DFT results

Task: estimate the r2SCAN+rVV10 result for hexagonal TiMoS₂Te₂ in P-6m2, hexagonal.
Answer: net spin moment 0.04 Bohr magnetons per atom

Q: What does DFT-PBEsol give for tetragonal IrCo₂Pt in I-4m2, tetragonal ((100)-plane biaxial strain: -0.5%)?
A: The net spin moment is 0.75 Bohr magnetons per atom.

Q: What does DFT (r2SCAN) give for rhombohedral Ru₂MnO₆ in R-3m, rhombohedral?
A: The net spin moment is 0.18 Bohr magnetons per atom.

Task: estimate the DFT-PBE result for a 2D sheet of Cd₂FeO₆ (remark: doubtful: the run may have ended in a false, metastable or unconverged electronic or spin state).
Answer: net spin moment 0.27 Bohr magnetons per atom

Task: estimate the DFT-PBEsol result for cubic TiAg in Pm-3m, cubic.
Answer: net spin moment 0.49 Bohr magnetons per atom

Task: estimate the DFT (r2SCAN) result for trigonal Cd₂FeClBr₅ in P3m1, trigonal.
Answer: net spin moment 0.44 Bohr magnetons per atom

Q: What does PBE+U give for monoclinic Ba₃Fe₂Si₄O₁₄ in C2, monoclinic?
A: The net spin moment is 0.00 Bohr magnetons per atom.

Q: What does DFT-PBEsol give for cubic Ni₂PdSn in Fm-3m, cubic (fixed Ni₂CuSn cell)?
A: The net spin moment is 0.00 Bohr magnetons per atom.

Q: What does DFT-PBE give for trigonal VSi₄C₄Sn in P3m1, trigonal?
A: The net spin moment is 0.21 Bohr magnetons per atom.

Q: What does DFT-PBEsol give for monoclinic Co₃Ni in P2/m, monoclinic (uniaxial strain ε = +1% along [001])?
A: The net spin moment is 1.37 Bohr magnetons per atom.

Task: estimate the DFT-PBE result for cubic ErReAg₄ in F-43m, cubic.
Answer: net spin moment 0.58 Bohr magnetons per atom

Q: What does DFT (LDA) give for tetragonal LiMnAs in P4/nmm, tetragonal ((001)-plane biaxial strain: +0.5%)?
A: The net spin moment is 0.00 Bohr magnetons per atom.

Task: estimate the DFT (r2SCAN) result for NaCrF3 in Cmcm.
Answer: net spin moment 0.80 Bohr magnetons per atom

Q: What does DFT (LDA) give for cubic Mn₆MgInC₂ in Fm-3m, cubic (magnetic moments reversed on every other (111) plane)?
A: The net spin moment is 0.08 Bohr magnetons per atom.

Q: What does PBE+U give for tetragonal Sr₅Fe₂IrO₁₀ in I4/mmm, tetragonal?
A: The net spin moment is 0.12 Bohr magnetons per atom.

Task: estimate the DFT-PBE result for rhombohedral ZnNi₃O₄ in R-3m, rhombohedral.
Answer: net spin moment 0.00 Bohr magnetons per atom